| Crystal | Space group | System | Theory | Remark | Result |
|---|---|---|---|---|---|
| Li3CuGa4S8 | P-4 | - | DFT (r2SCAN) | - | volume 19.5 Å³ per atom |
| Ag2CuAsO4 | P1 | - | hybrid DFT (HSE06) | - | calculated band gap 1.08 eV |
| Mo3As5Te2 | I4/mmm | - | hybrid DFT (HSE06) | - | calculated least direct gap 1.38 eV; calculated band gap with spin-orbit coupling 1.15 eV |
| Pr5As2O10Cl | C2/m | - | DFT (r2SCAN) | - | volume 16.4 Å³ per atom |
| Cd2SiAs2Br2 | P-4m2 | - | hybrid DFT (HSE06) | - | calculated least direct gap 0.99 eV; calculated band gap with spin-orbit coupling 0.90 eV |
| PbBi | Cmcm | (061) slab | optB86b-vdW | - | work function 4.06 eV |
| ordered ScMg0.75Cd0.25SbTe | P4/mmm | - | r2SCAN+rVV10 | - | density 5.45 g/cm³; energy above competing phases 91 meV/atom; cohesive energy 3.73 eV/atom; states at Fermi level 0.05 per eV per atom |
| PbCd2S3 | Pmn21 | - | hybrid DFT (HSE06) | - | calculated least direct gap 2.66 eV |
| Mg2Ag3Ga | Cmmm | (001) surface | DFT (r2SCAN) | - | surface energy 0.77 J/m² |
| Li2SrBr4 | P-1 | (100) slab | DFT (r2SCAN) | - | surface energy 0.17 J/m² |
| KEuF4 | Pnma | - | DFT (r2SCAN) | the magnetic order is undecided | largest atomic moment 5.88 μB; magnetisation 0.80 T; lead of parallel spins over the best other order 0.0 meV per magnetic atom |
| YPt5Al | P4/mmm | - | DFT (r2SCAN) | - | shear modulus 69 GPa; Young's modulus 183 GPa |